Simulation summary

r2SCAN+U gives GaO<sub>8</sub>V<sub>3</sub> [Cm] a conduction-band density-of-states effective mass of 6.6 m_e, an effective density of states in the conduction band at 300 K of 4.3e+20 per cm³, a splitting between the lowest CB and the next like-spin CB of 0.07 eV, a spin splitting between the conduction band edges of 0.27 eV, a hole effective mass of 3.4 m_e and a hole DOS effective mass of 2.2 m_e. DFT-r2SCAN predicts that LaMnZn<sub>11</sub> [C2/m] has an EFG tensor eigenvalue V<sub>zz</sub> for La of 6.98 ×10²¹ V/m², an asymmetry parameter of the electric field gradient at La of 0.77, a La quadrupolar coupling magnitude of 34.8 MHz, a position of the highest-frequency peak in the lanthanum NQR spectrum of 6.98 MHz, an EFG tensor eigenvalue V<sub>zz</sub> for Mn of -1.68 ×10²¹ V/m² and an asymmetry parameter of the electric field gradient at Mn of 0.16. DFT-r2SCAN predicts that CrHfSi [Pnma] has a number of 5d electrons per hafnium atom in filled states of 3.2, an occupied Hf 5d band center relative to the Fermi level of -2.30 eV, a number of 3d electrons per chromium atom in filled states of 5.1, an occupied Cr 3d band center relative to the Fermi level of -1.98 eV, a number of 3p electrons per silicon atom in filled states of 3.1 and an occupied Si 3p band center relative to the Fermi level of -3.27 eV. DFT-HSE06 gives Cs<sub>3</sub>O<sub>3</sub>SeV [P2<sub>1</sub>/m] a calculated bandgap energy of 4.0 eV. DFT-r2SCAN gives InNi<sub>12</sub>Sb<sub>3</sub> [P4/mmm] a calculated bandgap energy of 0.0 eV. DFT-r2SCAN gives As<sub>2</sub>K<sub>4</sub>O<sub>5</sub> [Cm] a number of 2p electrons per oxygen atom in filled states of 5.1 and a DOS-weighted average of E − E<sub>VBM</sub> over occupied O 2p states of -2.40 eV. DFT-HSE06 gives CuMg<sub>14</sub>NiO<sub>16</sub> [Pmmm] a calculated bandgap energy of 2.7 eV. DFT-r2SCAN gives SrAgF6 [R-3m] a CIELAB lightness L* of 51, a colour parameter a* of -2, a yellowness (b*) of -16 and a C* of 16. DFT-r2SCAN gives PtRu [Pmmn] a number of 4d electrons per ruthenium atom in filled states of 7.1, an occupied Ru 4d band center relative to the Fermi level of -3.07 eV, a number of 5d electrons per platinum atom in filled states of 8.8 and an occupied Pt 5d band center relative to the Fermi level of -3.94 eV. r2SCAN+rVV10 predicts that Bi<sub>2</sub>CaIn<sub>2</sub> [I4/mmm] has a number of 5s electrons per indium atom in filled states of 1.3, an occupied In 5s band center relative to the Fermi level of -4.85 eV, a number of 5p electrons per indium atom in filled states of 1.7, a number of 6s electrons per bismuth atom in filled states of 1.8, an occupied Bi 6s band center relative to the Fermi level of -10.65 eV and a number of 6p electrons per bismuth atom in filled states of 3.7. DFT-r2SCAN predicts that O<sub>12</sub>Pa<sub>3</sub>Sr<sub>5</sub> [P-62m] has an atomic volume of 16 Å³ per atom. r2SCAN+rVV10 gives bismuth monophosphide (BiP) [C2/m] a bulk modulus B<sub>0</sub> of 36 GPa. DFT-r2SCAN gives Au<sub>2</sub>Ta<sub>2</sub>V [I4/mmm] a 5d-projected local density of states at the Fermi level per eV per tantalum atom of 0.80, a 3d-projected local density of states at the Fermi level per eV per vanadium atom of 0.96 and a 5d-projected local density of states at the Fermi level per eV per gold atom of 0.10. DFT-r2SCAN gives BPdTa [Cmcm] a real permittivity ε′ at 633 nm of 7.4 and an optical dielectric constant (imaginary part, 633 nm) of 22. DFT-r2SCAN gives Sm2O2Se [P-3m1] a B/G of 1.84, a compressional wave velocity of 5.17 km/s, a shear wave velocity of 2.90 km/s, a Debye sound velocity v<sub>D</sub> of 3.23 km/s, a Debye temperature θ<sub>D</sub> of 363 K and a minimum lattice contribution to the thermal conductivity of 0.87 W m⁻¹ K⁻¹. r2SCAN+rVV10 predicts that AsAuTe [Pca2<sub>1</sub>] has a calculated min. direct gap (incl. SOC) of 0.69 eV.